According to optB86b-vdW, a 5-layer stack of MoS2 in AbA BaB CbC BcB CbC stacking (stacking sequence read from the bottom up, capital letters denote anions) (remark: not checked against measurements) has an in-plane lattice parameter a constrained to the monolayer value of 3.161 angstrom, an interlayer adhesion energy per interface of 25.31 meV Å⁻², a dipole potential step (upper vacuum relative to lower vacuum) of 58.2 mV and an out-of-plane polarization P_2D (positive upward) of 0.515 pC/m. According to r2SCAN+rVV10, 4-layer WS2 with AbA BcB CaC AbA stacking (stacking sequence read from the bottom up, capital letters denote anions) has an in-plane lattice parameter a constrained to the monolayer value of 3.173 angstrom, a dipole potential step (upper vacuum relative to lower vacuum) of -162.1 mV and an out-of-plane polarization P_2D (positive upward) of -1.435 pC/m. According to optB86b-vdW, a 5-layer stack of BN in Ab Bc Ca Ab Ca stacking (stacking sequence read from the bottom up, capital letters denote anions) (remark: not checked against measurements) has an in-plane lattice parameter a constrained to the monolayer value of 2.510 angstrom, an interlayer adhesion energy per interface of 25.52 meV Å⁻², a dipole potential step (upper vacuum relative to lower vacuum) of 291.8 mV and an out-of-plane polarization P_2D (positive upward) of 2.584 pC/m.